crystal, space group, case, functional, remark, result, lab value
Se3 Sn1 Te3 Ti2, P3m1, -, DFT-LDA, -, computed bandgap energy 0.00 eV, -
Al5 Nb1 Rh4, P4/mmm, -, rSCAN, -, N(E) within ~0.2 eV of EF 0.298 states/eV per atom, -
Pt2 S6 V1, C2/m, cell parameters taken from Pt₂TaS₆, r2SCAN-L, -, computed bandgap energy 0.00 eV, -
CoNi, Pmma, at 20 GPa, r²SCAN, -, volume per atom 9.9 Å3/atom, -
Mo2 S6 Sn1, P3m1, -, r2SCAN+D3(BJ), doubtful: the gap is so narrow that the bands may be crossed or inverted, computed minimum direct energy gap 1.343 eV, -
Pt3Mn4, R3, -, HSE, not the ground state, volume per atom 16.1 Å3/atom, -
Se1 Te1 Zr1, P3m1, "(0001) biaxial strain, ε∥ = +2.4%, ε⊥ = 0", rev-vdW-DF2, -, N(E) within ~0.2 eV of EF 0.240 states/eV per atom; strain energy per atom 10.31 meV per atom; direction-averaged in-plane stress σip (positive for tension) 2.309 GPa, -
Ag3 Au1 Ti3, Cmcm, Cmcm atomic arrangement with 56% mixed pairs, optB88-vdW, -, N(E) within ~0.4 eV of EF 0.677 states/eV per atom; spin polarization near the Fermi level 9.32 %; largest local magnetic moment (spin contribution) 0.404 μB, -
Co2Ag2Ir3, Cm, +0.8% biaxial strain in the (001) plane, HISS, -, N(E) within ~0.2 eV of EF 0.258 states/eV per atom; spin polarization near the Fermi level 15.48 %; largest local magnetic moment (spin contribution) 2.316 μB, -
Bi4 Hf1 Pt4 Zr2, Ama2, -, r²SCAN, doubtful, computed bandgap energy 0.50 eV, -
O6 Pb1 V2, P3̄1m, -, HSE, -, volume per atom 12.7 Å3/atom, -
rutile-type SiO₂, -, -, BKS (force field), -, E − E(C2/m) -76.20 meV per atom, -
Ir6 Mo1 Nb1, P6̄m2, under uniaxial strain of +0.8% in the [11̄00] direction, r²SCAN, "doubtful: the average over energy may be far from the value at the Fermi level itself, and can even change the other way", N(E) within ~0.2 eV of EF 0.468 states/eV per atom, -
Co8 Ge4 Li3 Zn1, I4/mmm, -, MACE-MPA-0 (machine-learned potential), -, c44 88.49 GPa; Poisson's ratio (Voigt–Reuss–Hill average) 0.267; longitudinal acoustic velocity (polycrystalline average) 5.172 km s⁻¹; polycrystalline transverse sound velocity 2.916 km s⁻¹; elastic-constant Debye temperature TD 427.1 K, -
Cl3 Cs1, R3̄m, -, PBEsol+D3(BJ), -, formation energy from the elements -1.19 eV per atom, -
O6 Sn2 Ta1 Ti1, Fm3̄m, -, HSE, doubtful: it includes the strain energy of another functional's geometry, formation energy from the elements -2.11 eV per atom, -
Ir1 Sn1, R3̄m, -, GGA-PBEsol, -, longitudinal acoustic velocity (polycrystalline average) 4.120 km s⁻¹; polycrystalline transverse sound velocity 1.880 km s⁻¹; elastic-constant Debye temperature TD 242.8 K, -
As2 Mg6 Sr1, P4/mmm, P = 3 GPa, GGA-PBEsol, -, volume per atom 21.3 Å3/atom, -
Al3 In2 N3 P2, R3m, under uniaxial strain of +3% in the [0001] direction, r²SCAN, -, computed bandgap energy 0.00 eV, -
In1 Pt3, I4/mmm, -, SOGGA, -, computed bandgap energy 0.00 eV, "In1 Pt3 (Cu3Au type, Pm-3m): band gap = 0 eV (a metal, no gap)"
Mg1 Rh4 Ti1 Zn2, P4/mmm, P4/mmm atomic arrangement with 100% mixed pairs, r2SCAN+SOC, -, N(E) within ~0.4 eV of EF 0.387 states/eV per atom, -
Ag3 Pt2, I4/mmm, -, EAM (force field), without LO-TO splitting, highest phonon wavenumber at q = 0 (without LO–TO splitting) 183 cm^-1, -
Cu2 Sc1 Zn1, Pm3̄m, -, DFT-LDA, -, N(E) within ~0.4 eV of EF 0.601 states/eV per atom, -
S3 Sc2, Fddd, "biaxial ε∥ = +1.2%, (001) plane", SevenNet-l3i5 (machine-learned potential), -, volume per atom 21.9 Å3/atom, -